v2-sregTM run on δ-Al3Pd2, (10-10) face, 14.6 Å film finished: density of states within about 0.2 eV of the Fermi level = 0.311 states/eV per atom
LDA run on Co in R-3m, (0001) surface, 14.7 Å film finished: density of states within about 0.2 eV of the Fermi level = 1.155 states/eV per atom, largest spin moment on one atom = 1.865 μB
r2SCAN run on MgCo5Ga4 in P4/mmm, (110) surface, 6.1 Å film finished: density of states within about 0.2 eV of the Fermi level = 0.495 states/eV per atom, spin polarisation near the Fermi level = -29.54 %, largest spin moment on one atom = 1.578 μB
HSE06 run on dititanium nitride in P-31m, trigonal, (10-11) face, 12.9 Å film finished: density of states within about 0.2 eV of the Fermi level = 0.470 states/eV per atom
HSE06 run on In2AuPd8 in C2/m, monoclinic, (001) face, 18.1 Å film finished: density of states within about 0.2 eV of the Fermi level = 0.314 states/eV per atom
HSE12 run on In2Pt in Fm-3m, cubic finished: density of states within about 0.2 eV of the Fermi level = 0.313 states/eV per atom, mean Fermi velocity = 14.02 10⁵ m/s
WC run on ZnPt2Rh in I4/mmm, tetragonal, (100) face, 7.7 Å film finished: density of states within about 0.2 eV of the Fermi level = 1.031 states/eV per atom, largest spin moment on one atom = 0.001 μB
r2SCAN run on Al5Co2Rh2Ru in Cm, monoclinic, (010) face, 4.1 Å film finished: density of states within about 0.2 eV of the Fermi level = 0.470 states/eV per atom, spin polarisation near the Fermi level = 5.01 %, largest spin moment on one atom = 1.673 μB